When Mg on Al's site next to a vacancy of Al in wurtzite AlN (space group P63mc) (charge 0, spin 1, about Cs symmetry, nucleus: Al with 4 N at 1.83 to 1.89 Å, 1.89 Å from the atom with the most spin, mean of 2 alike) is calculated with PBEsol on HSE06 geometries (remark: the ground state is unsure; may be spin-contaminated), the aluminum-27 nuclear quadrupole coupling eQV_zz/h is 4.41 MHz and the ∫(ρ↑ − ρ↓) dV over the atom's Voronoi cell is 0.002 electrons. When Mn substituting for Al in sapphire (Al<sub>2</sub>O<sub>3</sub>) (charge +1, spin 3/2, about C3 symmetry, nucleus: Al with 6 O at 1.83 to 2.02 Å, 2.66 Å from the atom with the most spin) is calculated with DD-PBE0 on HSE06 geometries, the aluminum-27 nuclear quadrupole coupling eQV_zz/h is 4.71 MHz and the ∫(ρ↑ − ρ↓) dV over the atom's Voronoi cell is 0.002 electrons.